When the Co_Rh defect in B2 rhodium aluminide (1 in 16) is calculated with AM05, the density of electronic states g(E) within roughly 0.4 eV on either side of the Fermi level is 0.344 states/eV per atom.
We ran OFR2 on LaRu2AlInB in P4mm and found that its density of electronic states g(E) within roughly 0.4 eV on either side of the Fermi level is 0.395 states/eV per atom.
We ran HSE06 on Zn substituting for V in A15 V3Pd in Pm-3n (1 in 24) and found that its density of electronic states g(E) within roughly 0.4 eV on either side of the Fermi level is 0.783 states/eV per atom.
When SnGeSi4C4 in Cm is calculated with r2SCAN, the density of electronic states g(E) within roughly 0.4 eV on either side of the Fermi level is 0.082 states/eV per atom and the ΔE_mix vs. Cm SnGeSi8 and Cm SnGeC8 is -352.6 meV atom⁻¹.
We ran PBEsol on the Cu_Mg defect (site 2 of 3) in BaCa2Mg9 in C2/m (1 in 27) and found that its density of electronic states g(E) within roughly 0.4 eV on either side of the Fermi level is 0.651 states/eV per atom.
We ran MS-B86bl on the Mo_Ta defect in HfTaSe in P4/nmm (1 in 8) and found that its density of electronic states g(E) within roughly 0.4 eV on either side of the Fermi level is 0.516 states/eV per atom.
We ran r2SCAN on the Se_S defect in Lu2FeS4 in Fd-3m (1 in 16) (remark: doubtful: the cell isn't fully relaxed) and found that its density of electronic states g(E) within roughly 0.4 eV on either side of the Fermi level is 0.155 states/eV per atom, its DOS spin polarization near E_F is -99.42 %, its total magnetization of the cell is 16 μ_B and its largest local magnetic moment (spin contribution) is 3.495 μ_B.
When Ni2VS4 in Imma is calculated with v2-sregTM, the density of electronic states g(E) within roughly 0.4 eV on either side of the Fermi level is 0.483 states/eV per atom, the DOS spin polarization near E_F is 30.52 % and the largest local magnetic moment (spin contribution) is 1.171 μ_B.
We ran PBEsol on the Ag_Cu defect in Ca3Cu2Al7 in C2/m (1 in 6) and found that its density of electronic states g(E) within roughly 0.4 eV on either side of the Fermi level is 0.390 states/eV per atom.
We ran rVV10 on Ca2Ni4InSi3 in P-4m2 and found that its density of electronic states g(E) within roughly 0.4 eV on either side of the Fermi level is 0.596 states/eV per atom.
When a neutral S vacancy (site 1 of 3) in KEuSiS4 in P21/m (28-atom cell) is calculated with HSE06, the density of electronic states g(E) within roughly 0.4 eV on either side of the Fermi level is 0.196 states/eV per atom, the DOS spin polarization near E_F is 96.03 %, the total magnetization of the cell is 26 μ_B and the largest local magnetic moment (spin contribution) is 6.670 μ_B.
We ran OFR2 on the Cu_Rh defect (next to 2 Rh and 6 Sn) in Rh3Sn4 in R-3m (1 in 12) and found that its density of electronic states g(E) within roughly 0.4 eV on either side of the Fermi level is 0.423 states/eV per atom.
When the neutral H_i defect in Ti10CuSb5 in C2 (32-atom cell) is calculated with vdW-DF-cx, the density of electronic states g(E) within roughly 0.4 eV on either side of the Fermi level is 0.923 states/eV per atom.
We ran r2SCAN on the neutral H_i defect in Li5IrO4 in C2/m (30-atom cell) and found that its density of electronic states g(E) within roughly 0.4 eV on either side of the Fermi level is 0.141 states/eV per atom, its DOS spin polarization near E_F is -95.99 %, its total magnetization of the cell is 5 μ_B and its largest local magnetic moment (spin contribution) is 1.382 μ_B.
We ran HSE06 on the neutral V_Au defect in La2Rh2Au in Cmmm (25-atom cell) and found that its density of electronic states g(E) within roughly 0.4 eV on either side of the Fermi level is 0.465 states/eV per atom.
We ran r2SCAN+rVV10 on the neutral O_i defect in WMo2VS8 in P-6m2 (36-atom cell) and found that its density of electronic states g(E) within roughly 0.4 eV on either side of the Fermi level is 0.106 states/eV per atom, its DOS spin polarization near E_F is -45.74 %, its total magnetization of the cell is 2.88 μ_B and its largest local magnetic moment (spin contribution) is 0.944 μ_B.